First-principles data

A substitutional B impurity at the Si site adjacent to a N-on-O antisite (B_Si–N_O) in disilicon dinitride oxide (space group #36) was studied in r2SCAN, where its (+2/+1) level relative to the valence band maximum equals -0.27 eV, its (+1/0) level relative to the valence band maximum equals 0.03 eV, its (0/-1) level relative to the valence band maximum equals 1.27 eV and its (-1/-2) level relative to the valence band maximum equals 3.05 eV.
Within HSE06, a substitutional Al impurity at the Sn site (Al_Sn) in SnTiBa2O6 (space group #225) is found to have a (+2/+1) level relative to the valence band maximum of 0.28 eV, a (+2/+1) level's depth below the conduction band minimum of 4.20 eV, a (+1/-1) level relative to the valence band maximum of 1.04 eV and a (+1/-1) level's depth below the conduction band minimum of 3.45 eV.
Within HSE06, a substitutional Li impurity at the Mg site (Li_Mg) in MgCaGe2O6 (space group #15) is found to have a (+3/+2) level relative to the valence band maximum of 0.34 eV and a (+3/+2) level's depth below the conduction band minimum of 4.84 eV.
Within HSE06, a substitutional F impurity at the O site (F_O) in tin(II) oxide (space group #31) is found to have a (+1/-1) level relative to the valence band maximum of 1.82 eV and a (+1/-1) level's depth below the conduction band minimum of 0.26 eV.
H at an interstitial site (H_i) in osmium sesquisilicide (space group #60) was studied in HSE06, where its (+1/0) level relative to the valence band maximum equals 1.42 eV and its (+1/0) level's depth below the conduction band minimum equals 0.00 eV.
S on N's site in SrTiN2 (space group P4/nmm) (site 2c at 0.25 0.25 0.68) was studied in HSE06 (remark: further charges may be stable), where its (+1/0) level relative to the valence band maximum equals 1.96 eV and its (+1/0) level's depth below the conduction band minimum equals 0.00 eV.
Within HSE06, an O-on-Br antisite (O_Br) in tungsten tetrabromide oxide (space group #79) is found to have a (+1/0) level relative to the valence band maximum of 0.56 eV, a (+1/0) level's depth below the conduction band minimum of 1.24 eV, a (0/-1) level relative to the valence band maximum of 1.11 eV and a (0/-1) level's depth below the conduction band minimum of 0.69 eV.
Within r2SCAN+rVV10 with HSE06 band edges, a Te vacancy defect (Vac_Te) in CdHgTe2 (space group #156) (Wyck. 1b, frac. coords. 1/3 2/3 0.87) (remark: further charges may be stable) is found to have a (+2/0) level relative to the valence band maximum of 0.29 eV and a (+2/0) level's depth below the conduction band minimum of 0.32 eV.
Within r2SCAN, a substitutional Al impurity at the Mg site adjacent to a substitutional F impurity at the O site (Al_Mg–F_O) in magnesium monoxide is found to have a (+2/0) level relative to the valence band maximum of 5.20 eV.
Zr on Sc's site in YSc3Se6 (space group P21/m) (site 2e at 0.71 0.25 0.98) was studied in HSE06, where its (+1/0) level relative to the valence band maximum equals 1.14 eV and its (+1/0) level's depth below the conduction band minimum equals 0.03 eV.
A substitutional O impurity at the P site (O_P) in tetragonal zinc diphosphide (Wyckoff 8b, (x, y, z) = (0.01, 0.02, 0.37)) was studied in DD-RSH-CAM, where its (+1/0) level relative to the valence band maximum equals 1.25 eV, its (+1/0) level's depth below the conduction band minimum equals 0.91 eV, its (0/-1) level relative to the valence band maximum equals 1.29 eV and its (0/-1) level's depth below the conduction band minimum equals 0.86 eV.
A substitutional As impurity at the S site (As_S) in hafnium trisulphide (space group #11) (2e Wyckoff site, (x, y, z) = (0.03, 0.25, 0.83)) was studied in HSE06, where its (0/-1) level relative to the valence band maximum equals 1.31 eV and its (0/-1) level's depth below the conduction band minimum equals 0.66 eV.
Within r2SCAN+rVV10 with HSE06 band edges, a substitutional Ge impurity at the P site (Ge_P) in In2SrP2 (space group #194) is found to have a (0/-1) level relative to the valence band maximum of 0.01 eV and a (0/-1) level's depth below the conduction band minimum of 1.01 eV.
Within HSE06, a Pb-on-Zr antisite (Pb_Zr) in Ti2ZrPb3O9 (space group #25) is found to have a (0/-2) level relative to the valence band maximum of 1.98 eV and a (0/-2) level's depth below the conduction band minimum of 1.41 eV.
Within r2SCAN+rVV10 with HSE06 band edges, a Zn vacancy defect (Vac_Zn) in ZnMgSe2 (space group #160) is found to have a (-1/-2) level relative to the valence band maximum of 1.58 eV and a (-1/-2) level's depth below the conduction band minimum of 1.18 eV.
Within HSE06, N on O's site in Ti2SnO6 (space group P-31m) is found to have a (+3/+2) level relative to the valence band maximum of 1.20 eV and a (+3/+2) level's depth below the conduction band minimum of 2.27 eV.
Within r2SCAN with HSE06 band edges, a substitutional N impurity at the Se site (N_Se) in CuYSe2 (space group #12) (Wyckoff 4i, at 0.38 0 0.71 in direct coordinates) is found to have a (0/-1) level relative to the valence band maximum of 0.04 eV and a (0/-1) level's depth below the conduction band minimum of 1.93 eV.
Within PBE0, a substitutional N impurity at the O site adjacent to a substitutional Zr impurity at the Al site (N_O–Zr_Al) in alpha-aluminium oxide (remark: N_O–Zr_Al(+4) may not be converged; the host may rearrange around N_O–Zr_Al(+4)) is found to have a (+4/+2) level relative to the valence band maximum of 1.24 eV.
A Na vacancy defect (Vac_Na) in SmNaSe2 (space group #166) was studied in HSE06 (remark: further charges may be stable; 4f levels left out), where its (+1/-1) level relative to the valence band maximum equals 0.12 eV and its (+1/-1) level's depth below the conduction band minimum equals 2.42 eV.
Within r2SCAN+rVV10 with HSE06 band edges, a Cd-on-Ho antisite (Cd_Ho) in CdHoCsTe3 (space group #63) (remark: further charges may be stable; 4f levels left out) is found to have a (0/-1) level relative to the valence band maximum of 0.42 eV and a (0/-1) level's depth below the conduction band minimum of 1.77 eV.
Within r2SCAN with HSE06 band edges, O vacancy in NdOCl (space group P4/nmm) (remark: further charges may be stable; 4f levels left out) is found to have a (+2/+1) level relative to the valence band maximum of 3.20 eV, a (+2/+1) level's depth below the conduction band minimum of 2.87 eV, a (+1/0) level relative to the valence band maximum of 4.20 eV and a (+1/0) level's depth below the conduction band minimum of 1.87 eV.
Within DD-RSH-CAM, interstitial H in Bi4Ta2O11 (space group P-1) is found to have a (+1/-1) level relative to the valence band maximum of 3.79 eV and a (+1/-1) level's depth below the conduction band minimum of 0.88 eV.
Within r2SCAN with HSE06 band edges, a substitutional Al impurity at the Mg site (Al_Mg) in Mg4P6N12S (space group #217) is found to have a (+1/-1) level relative to the valence band maximum of 5.33 eV, a (+1/-1) level's depth below the conduction band minimum of 1.03 eV, a (-1/-3) level relative to the valence band maximum of 6.26 eV and a (-1/-3) level's depth below the conduction band minimum of 0.10 eV.
Within DD-RSH-CAM, a substitutional Ga impurity at the Ge site (Ga_Ge) in Ge5Si11 (space group #1) (crystallographic site 1a located at 0.49, 0.43, 0.69) is found to have a (0/-1) level relative to the valence band maximum of 0.03 eV and a (0/-1) level's depth below the conduction band minimum of 0.97 eV.